PBE+D3(BJ) run on FeNbTe3 [P21/m], no spin finished: calculated bandgap = 0.00 eV